DFT results

PET-OMat-S (machine-learned potential) gives V₂S₅ (Cmmm) a lowest q = 0 optical phonon frequency ν_opt (minus sign if imaginary) of -144.8 cm⁻¹.

SevenNet-l3i5 (machine-learned potential) predicts that SnZrCaPbO₆ (F4̄3m) has a heat of formation of -2.24 eV per atom.